gas-phase reaction InH2(nPr) → InH + C3H8 by ωB97M-V//PBE0-D3(BJ) (remark: not checked against measurements) -> enthalpy of activation at 298 K (one step) 225.8 kJ mol⁻¹, single-step barrier height in Gibbs free energy at 298 K and 1 bar 228 kJ mol⁻¹, single-step barrier height in Gibbs free energy at 500 K and 1 bar 230 kJ mol⁻¹, single-step barrier height in Gibbs free energy at 700 K and 1 bar 231 kJ mol⁻¹
the gas-phase reaction Si(NMe2)4 + H2O → Si(NMe2)3(OH) + HNMe2 by CCSD(T)//PBE0-D3(BJ) (remark: not checked against measurements; the barrier from the reactants' complex may be much higher) -> one-step enthalpic barrier at 298 K, measured from the isolated reactants 102.3 kJ mol⁻¹
gas-phase addition pathway from WO2Cl2 + SiH2Cl2 to WO(SiH2ClO)Cl3 by PW6B95-D3(BJ)//ωB97X-D3(BJ) (remark: not checked against measurements) -> enthalpy of the singlet transition state relative to the separated reactants at 298 K 36.2 kJ mol⁻¹
gas-phase ligand exchange Pt(MeCp)(CH3)3 + SiH2Cl2 → Pt(MeCp)(CH3)2Cl + SiH2ClCH3 by PW6B95-D3(BJ)//ωB97X-D3(BJ) (remark: not checked against measurements; part of the path wasn't followed, so the barrier may be higher) -> enthalpy of the singlet transition state relative to the separated reactants at 298 K 147.3 kJ mol⁻¹